amorphous In-Ga-Zn oxide (In:Ga:Zn = 10:1:1), In atom (bonded to 6 O; 3.59 Å from the defect) at an O vacancy holding two H (charge 0; as two H on metals; the missing O was bonded to 2 In and 1 Ga; nearest metals In at 1.8 Å, In at 2.1 Å, Ga at 2.9 Å, In at 3.2 Å and In at 3.5 Å)
functional: HSE06 on r²SCAN geometries
remark: such values missed their lab check, which had only other elements; a learned potential made the glass
QCC C_Q for In-115: 159 MHz